transition-state theory on r2SCAN on r2SCAN+rVV10 geometries run on amorphous SiO2 of low density, one Ar atom (remark: not checked against measurements; the glass is a bond-switching model; uncertain by an order of magnitude or more; a real film may be far more permeable; in some cells the top is approximate, as no saddle converged) finished: log10 of the permeability in mol/(m s Pa) (dilute gas, 25 °C, median over 5 cells) = -17.3, log10 of the permeability in mol/(m s Pa) (dilute gas, 200 °C, median over 5 cells) = -16.0, log10 of the permeability in mol/(m s Pa) (dilute gas, 400 °C, median over 5 cells) = -15.3, log10 of the permeability in mol/(m s Pa) (dilute gas, 900 °C, median over 5 cells) = -14.5